## α-cristobalite SiO2(101) with 4.9 single silanols per nm², reaction O-Si(OEt)3* → O-SiH(OEt)2* + MeCH=O (β-hydride elimination; following O-H* + Si(OEt)4 → O-Si(OEt)3* + EtOH; the grafted Si is bonded to one O of the surface), 1.63 nm² cell
rev-vdW-DF2//r2SCAN+rVV10 results
remark: not checked against measurements
activation energy E_a: 3.06 eV
backward barrier from the adsorbed products: 1.30 eV